According to PBEsol, beryllium- and hafnium-codoped wurtzite AlN, with 16.7% and 16.7% of cation sites occupied, respectively (zero stress, single Al$_{32}$Be$_{8}$Hf$_{8}$N$_{48}$ SQS, monodomain state) (remark: not checked against measurements) has a piezoelectric tensor component e$_{33}$ of 2.58 C m⁻², a piezoelectric tensor component e$_{31}$ of -0.58 C m⁻², a piezoelectric tensor component e$_{15}$ of -0.19 C m⁻² and an e$_{31}$,f of -1.93 C m⁻².

According to r²SCAN, polar orthorhombic HfO$_{2}$ (space group 29) with cation-site Ca at 6.25% and compensating O vacancies on 3.12% of the O sublattice ((001) film, -2% biaxial strain, Hf$_{30}$Ca$_{2}$O$_{62}$ SQS cell, single domain, axis 1 = long axis, axis 3 ∥ P (fluorite reference)) (remark: not checked against measurements) has a piezoelectric tensor component e$_{33}$ of -0.52 C m⁻², a piezoelectric tensor component e$_{31}$ of -0.56 C m⁻², a piezoelectric tensor component e$_{32}$ of -1.42 C m⁻², a piezoelectric tensor component e$_{15}$ of -0.01 C m⁻² and a piezoelectric tensor component e$_{24}$ of 0.64 C m⁻².

At the PBEsol level, polar orthorhombic Hf$_{0.5}$Zr$_{0.5}$O$_{2}$ (space group 29) with cation-site Ga at 6.25% and compensating O vacancies on 1.56% of the O sublattice ((001) film, -1% biaxial strain, Hf$_{15}$Zr$_{15}$Ga$_{2}$O$_{63}$ SQS cell, single domain, axis 1 = long axis, axis 3 ∥ P (fluorite reference)) (remark: not checked against measurements) shows a piezoelectric tensor component e$_{33}$ of -0.77 C m⁻², a piezoelectric tensor component e$_{31}$ of -0.72 C m⁻², a piezoelectric tensor component e$_{32}$ of -1.49 C m⁻², a piezoelectric tensor component e$_{15}$ of -0.06 C m⁻² and a piezoelectric tensor component e$_{24}$ of 0.99 C m⁻².

According to HSE06, vacancy-compensated 12.5 cation% La-doped HfO$_{2}$ in the polar Pca21 structure (3.12% of O sites vacant, dopants grouped on neighbouring cation sites) (σ = 0, Hf$_{28}$La$_{4}$O$_{62}$ simulation cell, monodomain, direction 1 = longest axis, direction 3 = +P defined from the fluorite structure) (remark: not checked against measurements; the polar phase is strongly distorted; functionals disagree widely) has a piezoelectric tensor component e$_{33}$ of -0.57 C m⁻².